First-principles data

- zinc blende AlP, Na incorporated on the Al sublattice (Na_Al): r2SCAN with HSE06 band edges + a polaron self-interaction correction transition level above valence band (-1/-2) 1.46 eV, transition level below conduction band (-1/-2) 0.82 eV
- gas-phase reaction Ta(vinyl)Cl4 → TaHCl4 + C2H2: ωB97M-V//PBE0-D3(BJ) (remark: not checked against measurements; the saddle lies below the separated products) activation enthalpy at 298 K (one step) 164.5 kJ/mol, Gibbs energy of activation at 298 K and 1 bar (one step) 165 kJ/mol, Gibbs energy of activation at 500 K and 1 bar (one step) 165 kJ/mol, Gibbs energy of activation at 700 K and 1 bar (one step) 165 kJ/mol
- SiC (space group P63mc), interstitial H at the stacking fault (4,1) on (0001), 4H polytype, Zhdanov numbers counted towards the Si face, charge +1: HSE06 on r2SCAN geometries (VASP) (remark: not checked against measurements; uncertain by about 0.005 eV from the potential step across the fault) segregation energy (on the lowest site in or beside the fault, negative if bound, from the side of the polar fault on which the guest's energy is lower) 0.004 eV
- bare TiN(100), reaction Ru(chd)(CO)3 → RuC9H8O3* (in which its C bonds to the surface's N; Ru(chd)(CO)3 = tricarbonyl(1,3-cyclohexadiene)ruthenium), 1.16 nm² cell, gas at 10 Pa: transition-state theory on rev-vdW-DF2//r2SCAN+rVV10 (remark: this method missed its lab check on sticking probabilities; a structure isn't fully relaxed; with estimated vibrations) log10 of the rate constant of the reaction from the adsorbed state in s⁻¹ (250 °C) 5.6
- amorphous In-Ga-Zn oxide (In:Ga:Zn = 4:1:1), O atom (neighbours In at 2.06 Å (which has 5 O), In at 2.09 Å (5 O), In at 2.11 Å (5 O)), defect-free, quenched sample 1, 1 eV broadening, energy scale calibrated to ZnO's measured peak: r2SCAN with half a core hole (remark: not checked against measurements; a learned potential made the glass) peak cross-section of the O K-edge absorption (1st of 3 peaks) 0.85 Mb, peak cross-section of the O K-edge absorption (2nd of 3 peaks) 0.86 Mb, peak cross-section of the O K-edge absorption (3rd of 3 peaks) 0.50 Mb
- dissociation of adsorbed BHF2 into adsorbed BF2 and H on Ru(0001): harmonic transition-state theory on optB88-vdW//rev-vdW-DF2 (remark: the same calculation in rev-vdW-DF2 missed its lab check on barriers) log10 of the backward rate constant in s⁻¹ (300 °C, per site at unit coverages) 11.8, log10 of the reaction probability per collision from the gas (300 °C) 0.0
- hydroxylated monoclinic ZrO2(-111), with 4.5 bridging OH per nm², N atom (in C6H17N2OZr; bonded to 2 C and Zr) of the adsorbed product of the step O-Zr(NEtMe)3* + H2O → O-Zr(NEtMe)2(OH)* + HNEtMe (earlier: Zr(NEtMe)4 binds at O-H and loses NEtMe as HNEtMe), coverage 0.75 per nm²: HSE06 ΔSCF on r2SCAN+rVV10 geometries (remark: not checked against measurements; the product may have lower forms) core-level N 1s binding-energy shift (relative to N bonded to 2 C and Zr in gaseous Zr(NEtMe)4) -0.30 eV
- (10-14) facet of CoCl2, ligand transfer Cl* + Zn(C2H5)2 → C2H5* + ZnCl(C2H5), which hands C2H5 to a top Co atom (originally bonded to 5 Cl), 1.49 nm² cell: HSE06-D3(BJ)//r2SCAN+rVV10 (remark: not checked against measurements) adsorption energy before reaction (negative if bound) -0.78 eV
- isolated Cu adatom on Cu(100) with 0.25 ML of Ge substituted into the surface layer: DFT (PBEsol) (remark: the same calculation in r2SCAN+rVV10 missed its lab check on metal adatoms; the added element's arrangement is assumed) adsorption energy from the free atom (negative if bound) -3.166 eV
- amorphous InGaZnO4, In atom (with a share of the trapped electrons; neighbours O at 2.09, 2.13, 2.18 and 2.42 Å; nearest metal Zn at 2.67 Å; 1.81 Å from the defect) at an O vacancy (charge 0; the missing O was bonded to 2 In, 1 Ga and 1 Zn; nearest metals In at 1.8 Å, Zn at 1.9 Å, Ga at 2.2 Å, In at 2.7 Å and Zn at 3.2 Å): LAK on r2SCAN geometries (remark: such values missed their lab check, which had only other elements; a learned potential made the glass) quadrupole coupling C_Q of ¹¹⁵In -267 MHz, field-gradient asymmetry η 0.28
- dissociation of adsorbed CHOH into adsorbed COH and H on Pt(111): optB88-vdW//rev-vdW-DF2 (remark: not checked against measurements) reaction energy (each species adsorbed separately) -0.48 eV
- aqueous [Ta(O2)2(OH)2(H2O)]⁻ ion, distorted pentagonal bipyramidal, singlet, ligand bound by 4 O; ligand, in any protonation state: peroxide: ωB97M-V/SMD//B3LYP-D4 with no outer waters intrinsic atomic orbital charge on Ta 1.92 e, mean intrinsic atomic orbital charge per O2 ligand -1.09 e, mean intrinsic atomic orbital charge per hydroxide ligand -0.45 e, intrinsic atomic orbital charge on the water ligand 0.16 e, intrinsic atomic orbital charge on the most positive H 0.435 e
- amorphous In-Ga-Zn oxide (In:Ga:Zn = 1:2:1), O atom (bonded to 3 In and 1 Zn; 3.80 Å from the defect) at an O vacancy (charge +2; the missing O was bonded to 1 In, 1 Ga and 1 Zn; nearest metals Zn at 2.1 Å, Ga at 2.7 Å, In at 2.9 Å, Zn at 3.4 Å and Ga at 3.5 Å): HSE06 on r2SCAN geometries (remark: such values missed their lab check; a learned potential made the glass; includes a lasting rearrangement of the glass) quadrupole coupling C_Q of ¹⁷O -3.07 MHz
- MoI3 adsorbed on Si-terminated Mo3Si(110): optB88-vdW//rev-vdW-DF2 (remark: the same calculation in rev-vdW-DF2 missed its lab check) adsorption energy (negative if bound) -5.14 eV, formation energy (against Mo(s), HI(g) and H2(g)) -4.55 eV
- gas-phase reaction of Ru(CH2CHCH2)2 with SiH2Cl2 giving the oxidative-addition product RuH(CH2CHCH2)2(SiHCl2): transition-state theory with Eckart tunneling on PW6B95-D3(BJ)//ωB97X-D3(BJ) (remark: the same calculation in ωB97M-V missed its lab check on rates; in ωB97M-V at 300 °C it's limited by collisions, so only an upper bound; overstated, as the saddle lies below the reactants; may be far slower at low pressure) log10 of the rate constant in cm³ molecule⁻¹ s⁻¹ (100 °C, high-pressure limit) -9.6, log10 of the rate constant in cm³ molecule⁻¹ s⁻¹ (200 °C, high-pressure limit) -9.5, log10 of the rate constant in cm³ molecule⁻¹ s⁻¹ (300 °C, high-pressure limit) -9.5, log10 of the rate constant in cm³ molecule⁻¹ s⁻¹ (400 °C, high-pressure limit) -9.4
- (10-10)-plane 180° domain wall of wz-Al0.833Mg0.083Ti0.083N, the zigzag inversion boundary IDB*, one random arrangement of 216 sites: r2SCAN on r2SCAN+rVV10 geometries (remark: not checked against measurements) wall energy 219 mJ/m²
- a free-standing (0001) film of 6 cation layers cut from wurtzite (P63mc) GaN, 2×2 cell, with 3 × (OH⁻ added on the positive face and H⁺ added on the negative face) per 35 Å² cell: LDA on r2SCAN+rVV10 geometries (remark: not checked against measurements; sensitive to the arrangement of H) vacuum level at the polarization's positive face minus that at its negative face 2.67 eV
- (0001) surface of β-Si3N4 with NH2 and NH coverages of 6.0 and 6.0 nm⁻², Si atom (in SiH3; bonded to 3 H, and to N of the surface) of the adsorbed product of the step N-H* + Si2H6 → N-SiH3* + SiH4, coverage 0.67 per nm²: HSE06 ΔSCF on r2SCAN+rVV10 geometries (remark: its lab check passed, but had no case like this; the product may have lower forms) core-level Si 2p3/2 binding energy (from the vacuum level of the adsorbate-free surface, calibrated to one measured line) 105.21 eV, core-level Si 2p3/2 binding-energy shift (relative to the substrate's own line) 0.54 eV
- monolayer MoSe2 on monolayer WSe2 in the antiparallel AbA BaB configuration, sites lettered from the bottom, anions in capitals, strained to a common lattice, in an applied vertical field D/ε0, positive upward, atoms held fixed, steps are vacuum above minus below, without the applied field's own drop: rev-vdW-DF2 (remark: not checked against measurements) electrostatic potential step at -2 V/nm -2310.8 mV, electrostatic potential step at -1 V/nm -1175.1 mV, electrostatic potential step at -0.4 V/nm -493.5 mV, electrostatic potential step at 0 V/nm -39.7 mV, electrostatic potential step at 0.4 V/nm 414.3 mV, electrostatic potential step at 1 V/nm 1095.4 mV
- α-Al2O3 (space group R-3c), vacancy of O next to a vacancy of O, charge +2, atom: Al with 4 O at 1.82 to 1.96 Å, 1.9 Å from the defect: PBEsol ΔSCF on r2SCAN geometries (remark: such values missed their lab check, which had only other elements) core-level Al 2p binding-energy shift (relative to the perfect crystal) 0.23 eV
- gaseous ZrF3I: ωB97X-D3(BJ) dipole moment 0.18 D
- alpha-MoSi2 (space group I4/mmm), vanadium (V, which isn't a vacancy) on Mo's site: RPBE (remark: not checked against measurements) relaxation volume -2.3 Å³, slope of the formation energy with tensile biaxial strain in the (001) plane 75 meV/%, slope of the formation energy with tensile strain under uniaxial stress along [100] 28 meV/%
- chlorine-doped phosphorene, chlorine on the phosphorus site, free-standing monolayer: r2SCAN+rVV10 + SOC (remark: such values missed their lab check) transition level above valence band (0/-1) 1.29 eV, transition level below conduction band (0/-1) -0.26 eV, transition level relative to the vacuum level (0/-1) -3.90 eV
- AlN, Fe incorporated on the Al sublattice (Fe_Al), in its lowest form at each charge: hybrid DFT (HSE06) (remark: not checked against measurements) lowest principal value of the elastic dipole (positive if it expands the crystal) (charge +1, Fermi level at the valence band top) 1.0 eV, middle principal value of the elastic dipole (positive if it expands the crystal) (charge +1, Fermi level at the valence band top) 1.0 eV, highest principal value of the elastic dipole (positive if it expands the crystal) (charge +1, Fermi level at the valence band top) 3.1 eV